r2SCAN meta-GGA run on stannite Cu2HgGeS4 (I-42m), B substituting for Cu, 1 in 8 finished: cell parameter along the c axis = 10.54 angstrom, doped-site bond distance d_avg, averaged over the 4 nearest neighbours = 1.951 angstrom, relative change in volume per atom = 0.050 %
r2SCAN meta-GGA run on AuCuF6 (R-3) (remark: doubtful: two programs disagree under PBEsol) finished: cell parameter along the c axis = 13.77 angstrom
r2SCAN meta-GGA run on francium rubidium silver arsenide FrRb2Ag3As2 (R-3m, no. 166), Si atom occupying an As lattice site, on 1 of 8 sublattice sites (remark: doubtful) finished: cell parameter along the c axis = 22.10 angstrom
r2SCAN meta-GGA run on HP-bismuth sesquioxide, Pd atom occupying a Bi lattice site (5-fold site), dopant: Pd, 12.5% finished: cell parameter along the c axis = 6.036 angstrom, doped-site bond distance d_avg, averaged over the 5 nearest neighbours = 2.074 angstrom, relative change in volume per atom = -2.185 %